## CaSn2Te3 (calcium tin telluride) (P-3m1, trigonal), (0001) biaxial strain, ε = +2%
r²SCAN results
CBM effective mass: 0.19 m₀

## Ag2HgGeS2Te2 (Aem2, orthorhombic)
GGA-PBEsol results
strong-absorption onset (α = 10 μm⁻¹): 1.160 eV
reflectance at 589 nm: 32.96 %
real part of the complex refractive index at 589 nm: 3.234
real part of the complex refractive index at 193 nm: 1.623
optical extinction coefficient at a wavelength of 193 nm: 1.945

## Ge3Sn2SeTe4 (Imm2, orthorhombic), (001) biaxial strain, ε = +1%
r²SCAN results
calculated bandgap: 0.2 eV

## Pd-Cu-Sn compound Pd2Cu2Sn (C2/m, monoclinic), (001) biaxial strain, ε = +3%
LAK results
average DOS within approximately ±0.2 eV of the Fermi level: 0.364 states/eV per atom